At the GGA-PBEsol level, ZnCd4SSeTe3 (Cm) (on the lattice of Mg4ZnSSeTe3) (remark: without LO-TO splitting) shows a top zone-centre optical mode of 275 cm⁻¹.
According to GGA-PBEsol, SnMgSe2 (R-3m, no. 166) (remark: without LO-TO splitting) has a top zone-centre optical mode of 226 cm⁻¹.
According to SevenNet-l3i5 (machine-learned potential), Ni4Fe3Ge (P4/mmm, no. 123) (at p = 8 GPa) (remark: without LO-TO splitting) has a top zone-centre optical mode of 253 cm⁻¹.
At the GGA-PBEsol level, Au2Ti (I4/mmm, no. 139) (remark: without LO-TO splitting) shows a top zone-centre optical mode of 228 cm⁻¹.
According to GGA-PBEsol, NaYO2 (P63/mmc) (-1% uniaxial strain along [11-20]) (remark: without LO-TO splitting) has a top zone-centre optical mode of 523 cm⁻¹.
At the r²SCAN level, Ba4SeS5 (Cm) (remark: without LO-TO splitting) shows a top zone-centre optical mode of 427 cm⁻¹.
According to GGA-PBEsol, YScCS (P-6m2) (remark: without LO-TO splitting) has a top zone-centre optical mode of 567 cm⁻¹.
At the GGA-PBEsol level, AlIn3As3Sb (Pmm2, no. 25) (at p = 2 GPa) (remark: without LO-TO splitting) shows a top zone-centre optical mode of 345 cm⁻¹.
According to r²SCAN, NiTe2 (Pa-3, no. 205) (remark: without LO-TO splitting) has a top zone-centre optical mode of 177 cm⁻¹.
According to GGA-PBEsol, Cu2ScMg (Fm-3m, no. 225) (+2% (111) biaxial strain, out-of-plane dimension fixed) (remark: without LO-TO splitting) has a top zone-centre optical mode of 269 cm⁻¹.
According to vdW-DF2, 1T-TiTe2 (P-3m1) (remark: without LO-TO splitting) has a top zone-centre optical mode of 217 cm⁻¹.
At the MACE-MPA-0 (machine-learned potential) level, Rh6VW (P-6m2, no. 187) (remark: without LO-TO splitting) shows a top zone-centre optical mode of 244 cm⁻¹.
According to PET-MAD-S 1.6 (machine-learned potential), ZnCdMgO3 (Imm2, no. 44) (remark: without LO-TO splitting) has a top zone-centre optical mode of 565 cm⁻¹.
According to HSE, SnCdTeO6 (P312, no. 149) (remark: without LO-TO splitting) has a top zone-centre optical mode of 708 cm⁻¹.
According to PET-OMat-S (machine-learned potential), Pb2Cs2I2Cl3Br (Amm2, no. 38) (remark: without LO-TO splitting) has a top zone-centre optical mode of 205 cm⁻¹.
According to GGA-PBEsol, TiMoC (R-3m) (remark: without LO-TO splitting) has a top zone-centre optical mode of 693 cm⁻¹.
According to rVV10, ZrHf2S3Se3 (P3m1, no. 156) (at p = 2 GPa) (remark: without LO-TO splitting) has a top zone-centre optical mode of 317 cm⁻¹.
According to GGA-PBEsol, InLiTe2 (P-3m1, no. 164) ([11-20] axis strained uniaxially by -1.5%) (remark: without LO-TO splitting) has a top zone-centre optical mode of 251 cm⁻¹.
According to HSE, ZnAuCsTe2 (Cmme, no. 67) (remark: without LO-TO splitting) has a top zone-centre optical mode of 191 cm⁻¹.
At the vdW-DF2 level, IrPSe (P213, no. 198) (remark: without LO-TO splitting) shows a top zone-centre optical mode of 374 cm⁻¹.
At the MACE-MPA-0 (machine-learned potential) level, TaPd6Sn (P4/mmm) (remark: without LO-TO splitting) shows a top zone-centre optical mode of 212 cm⁻¹.
At the MACE-MPA-0 (machine-learned potential) level, L12 InNi3 ([001] axis strained uniaxially by +2.4%) (remark: without LO-TO splitting) shows a top zone-centre optical mode of 229 cm⁻¹.
According to PET-OMAD-S (machine-learned potential), ordered AlAs0.5Sb0.5 (P-4m2, no. 115) (+2.4% (001) biaxial strain, out-of-plane dimension fixed) (remark: without LO-TO splitting) has a top zone-centre optical mode of 332 cm⁻¹.
At the GGA-PBEsol level, Cd3Hg3Se5Te (P3m1) (-1.5% biaxial strain in the (10-10) plane) (remark: without LO-TO splitting) shows a top zone-centre optical mode of 190 cm⁻¹.